Calculated properties

Crystal, Case, Theory, Remark, Result
aqueous [Ru(SO4)2(H2O)4]²⁻, "octahedral, singlet, ligand bound by 2 sulfuryl O; ligand, in any protonation state: sulfate", ωB97M-V/SMD//B3LYP-D4 with no outer waters, -, net atomic charge of ruthenium from intrinsic atomic orbitals 0.88 e; average IAO charge per SO₄ ligand -1.60 e; mean q_IAO per H₂O ligand 0.08 e; intrinsic atomic orbital (IAO) charge of the most positive hydrogen 0.422 e
amorphous In-Ga oxide (In:Ga = 3:1), "O atom (bonded to 3 In; 2.54 Å from the defect) at an O vacancy holding two H (charge +2; as one H on metal and a hydroxyl; the missing O was bonded to 3 In and 1 Ga; nearest metals Ga at 2.0 Å, In at 2.1 Å, In at 2.2 Å, In at 2.4 Å and In at 3.6 Å)", HSE06 on r2SCAN geometries, such values missed their lab check; a learned potential made the glass, oxygen-17 quadrupolar coupling C_Q 5.27 MHz
initially bare Si₀.₅Ge₀.₅(100)-p(2×2) with buckled dimers after adsorption of 4.9 Cl per nm², cell area 1.23 nm², r2SCAN+rVV10, one random arrangement of the alloy, "mean atoms-in-molecules (AIM) charge by Bader partitioning for added Cl with Si coordination number 1 -0.76 e; d(Cl-Si), mean for added Cl bonded to 1 Si 2.061 Å"
Co(0001) slab with an adatom, "reaction Co(hfac)* + Hhfac(g) → Co(hfac)2* + 0.5 H2(g) at the added Co atom (originally bonded to 3 Co), cell area 1.31 nm²", RPBE//r2SCAN+rVV10, not checked against measurements; a state may be metastable; crowded by its periodic images, energy of reaction for ligand uptake 0.53 eV
amorphous InGaZnO_x (In/Ga/Zn molar ratio 2/1/2), "O atom (bonded to 3 In and 1 Zn; to 2 In and 1 Zn without the defect; 3.62 Å from the defect) at interstitial H (charge -1; as a hydroxyl; nearest metals In at 2.6 Å, In at 2.7 Å, Ga at 2.7 Å, In at 2.8 Å and In at 3.0 Å)", DFT-r2SCAN, "such values missed their lab check; a learned potential made the glass; it may ionize in a larger cell; metals trap two of the electrons, and in HSE06 such forms are almost never as stable as charge +1; includes a lasting rearrangement of the glass", oxygen-17 quadrupolar coupling C_Q -2.60 MHz; η (EFG) 0.43
oxygen-vacancy–fluorine complex near the interface of an amorphous HfO₂ film on amorphous Al₂O₃, "within non-crystalline HfO₂, 0.9 Å from interface no. 1", DFT-HSE06, one site in one model; the defect moves or rebonds away from this site; a lower structure may be missing; not checked against measurements, "binding energy (positive if bound) relative to interstitial F 5.2 Å into the amorphous HfO₂, Fermi level at the VBM of amorphous HfO₂ 0.87 eV; F binding energy relative to interstitial F 5.2 Å into a-HfO₂, positive if bound, EF at midgap of a-HfO₂ 0.87 eV"
amorphous InGaZnO_x (In/Ga/Zn molar ratio 10/1/1), "O atom (bonded to 3 In and 1 Zn; to 4 In without the defect; 3.05 Å from the defect) at an O vacancy holding one H (charge -1; as H on metal; the missing O was bonded to 4 In; nearest metals In at 2.0 Å, In at 2.4 Å, Zn at 2.6 Å, In at 2.8 Å and In at 2.8 Å)", HSE06 on r2SCAN geometries, "such values missed their lab check; a learned potential made the glass; it may ionize in a larger cell; metals trap two of the electrons, and in HSE06 such forms are almost never as stable as charge +1; includes a lasting rearrangement of the glass", oxygen-17 quadrupolar coupling C_Q 3.92 MHz
(111) surface of germanium with every outermost atom terminated by a single hydrogen atom, "etch step (*Ge)Si(OH)3 + H2O(g) → *GeH + Si(OH)4(g) (H2O breaking the last Si-Ge back bond), in-plane cell area of 1.25 nm²", HSE06-D3(BJ)//r2SCAN+rVV10, r2SCAN+rVV10 missed its lab check on barriers, energy barrier from the adsorbed reactants to the transition state 1.23 eV; TS energy relative to isolated reactants 0.75 eV; ΔE‡_rev (adsorbed products → TS) 1.50 eV
"fluorinated monoclinic HfO2(001), with 7.6 bridging F per nm²", "C atom (bonded to 3 H and N; one of 6 alike) of intact adsorbed HfCp(NMe2)3, coverage 0.95 per nm²", r2SCAN+rVV10, "one of several forms of this termination; the surface is metastable, as it has a lower form", smallest bond length d(C–H) 1.08 Å; d_max(C–H) 1.10 Å; C-N bond distance 1.46 Å; height above the topmost non-hydrogen atom of the adsorbate-free surface 2.8 Å
α-cristobalite SiO₂(101) slab with single (Q3) silanols at a coverage of 4.9 nm⁻², "C atom (in a molecule with no bond to the surface; bonded to 3 H and N; one of 4 alike) of intact adsorbed Zr(NEtMe)4, coverage = 0.61/nm2", r2SCAN on r2SCAN+rVV10 geometries, "at best metastable, as a reacted form is lower", "ground-state QTAIM charge of C 0.44 e; net Bader charge of the core-ionized carbon atom, core-hole charge included -0.74 e; gain in QTAIM electron population of the adsorbate due to the core hole (exaggerates the charge transfer) 0.06; spread of the C 1s initial-state shifts across like atoms (highest minus lowest) 0.30 eV"
C₃-back-bonded Si dangling bond near the polar-face interfaces of nitrided SiO₂ with 4H-SiC, "0.7 Å into the 4H-SiC from interface 1, the Si face, (0001), of 4H-SiC against nitrided SiO2, total charge 0, reaction: Si• + HCl → Si-Cl + H", LC-ωPBE + transition-state theory with a kT/h prefactor, one path at one site in one model; not checked against measurements, log₁₀ of the forward reaction rate (s⁻¹) including zero-point energy at 125 °C 10.3; log₁₀ of the forward reaction rate (s⁻¹) including zero-point energy at 400 °C 11.6; log10(k_rev/s⁻¹) with zero-point energy correction at 125 °C 0.3; log10(k_rev/s⁻¹) with zero-point energy correction at 400 °C 5.7
non-crystalline sp² BN, "reaction B-N + HBr → B-Br + H-N of one molecule with one B-N bond, bond selected as typical, B–N distance 1.48 Å, first shell of 3 N for the attacked B and 3 B for the leaving N, B–N–B angles involving the bond 105°, 108°", PBE0-D3(BJ) on r2SCAN+rVV10 geometries, the glass is a bond-switching model, calculated band gap Eg at Γ of the pristine host (no molecule present) 4.25 eV; calculated zone-centre energy gap of the cell before the neighbouring molecule reacts 4.20 eV; calculated Eg(Γ) of the product cell 4.35 eV
"one Cl atom on free-standing monolayer 1H-WS2 with two S vacancies, one in each face and as close as they can be", -, r2SCAN+rVV10, bonds of the sheet break open; the atom probably desorbs more easily than it passes, zero-point energy correction to the permeation barrier from the adsorption site 0.00 eV
single silicon atom on the (100) face of aluminum, -, DFT-PBEsol, "the same calculation in r2SCAN+rVV10 missed its lab check on barriers; may be too low, as the atom has already sunk at this saddle", energy barrier for the exchange mechanism with a surface atom 0.381 eV
breakdown of Al(CH₃)F₂ already adsorbed on platinum (111) into AlF₂* and CH₃*, -, harmonic transition-state theory on optB88-vdW//rev-vdW-DF2, the same calculation in rev-vdW-DF2 missed its lab check on barriers; a bond is so stretched that an adsorbate may be little more than its pieces, log10 of the rate constant of the forward reaction in s⁻¹ at 200 °C 12.0; log10 of the rate constant of the forward reaction in s⁻¹ at 300 °C 12.1; log10 of the rate constant of the forward reaction in s⁻¹ at 400 °C 12.2
amorphous In-Ga-Zn oxide (In:Ga:Zn = 1:2:1), "O atom (bonded to 1 In and 2 Ga; 3.23 Å from the defect) at interstitial H (charge -1; as a hydroxyl; nearest metals Ga at 2.3 Å, Ga at 2.3 Å, Zn at 2.8 Å, Zn at 3.0 Å and In at 3.0 Å)", HSE06 on r2SCAN geometries, "such values missed their lab check; a learned potential made the glass; metals trap two of the electrons, and in HSE06 such forms are almost never as stable as charge +1; includes a lasting rearrangement of the glass", oxygen-17 quadrupolar coupling C_Q 4.75 MHz